First-principles data

With PBEsol, we obtain for AuPtW (P4/nmm) a formation energy of -0.13 eV per atom.
With rMS-RPBEl, we obtain for Nb4BaLi3O12 (Im-3) a density of states within about 0.4 eV of the Fermi level of 0.139 states/eV per atom.
With PBEsol, we obtain for Cd substituting for Cr in MnCrF5 (C2/c) (25% Cd) a net spin moment of the cell of 28 μB and a largest spin moment on one atom of 4.079 μB.
With HSE06, we obtain for CdSn4Se5 (I4/m) a formation energy of -0.43 eV per atom.
With mBEEF, we obtain for Bi10Sn2Se9O12 (Amm2) (intermediate pair) a calculated widest gap near the Fermi level of 0.723 eV and a calculated gap between filled and empty levels of 0.723 eV.
With r²SCAN+SOC, we obtain for an In_Ga center in AlGaCuHf (Pmmm) (1 in every 8 substituted) a density of states within about 0.4 eV of the Fermi level of 0.338 states/eV per atom.
With r2SCAN, we obtain for a neutral Mn-on-Sb antisite in CrMnSb2O8 (Cmmm) (24-atom cell) (remark: not the ground state) a net spin moment of the cell of 16 μB and a largest spin moment on one atom of 3.218 μB.
With PBEsol, we obtain for a Pd_Nb center in L12 Ru3Nb (Pm-3m) (1 in every 8 substituted) a density of states within about 0.4 eV of the Fermi level of 1.091 states/eV per atom.
Calculations on a Vac_Ca^{0} center in Rh2LaCa (P4/mmm) (calculated in a cell of 32 atoms) with r2SCAN yield a density of states within about 0.4 eV of the Fermi level of 0.456 states/eV per atom.
Calculations on In2Cs2As2O (C2/m) with PBEsol (remark: without LO-TO splitting) yield a highest zone-center phonon frequency of 560 cm⁻¹.
Calculations on Fe substituting for Ni in wolframite-type NiMoO4 (P2/c) (1 in 4) with r2SCAN (remark: not the ground state) yield a net spin moment of the cell of 10 μB and a largest spin moment on one atom of 3.707 μB.
With HSE06, we obtain for the (100) NiVBaP2 surface (I-4m2) (3.9-Å-thick slab) an electron affinity of 3.64 eV.
Calculations on Au2GaTe3 (Cc) with mBEEF yield a density of states within about 0.4 eV of the Fermi level of 0.375 states/eV per atom.
With HSE12, we obtain for a (100) surface slab of BiCuO3 (thickness: approx. 10 Å, indexing: ordered cell, substitution: As for outermost Bi) a calculated band gap of 0.18 eV.
With HSE06, we obtain for ordered In0.5Al0.5P0.375As0.625 (Cm) a lattice constant a of 13.60 Å, a lattice constant b of 4.100 Å and a lattice constant c of 14.26 Å.
With r²SCAN+SOC, we obtain for a Zr_Cu center in Cu2La2O5 (Pbam) (1 in every 8 substituted) a substitution energy of -6.21 eV.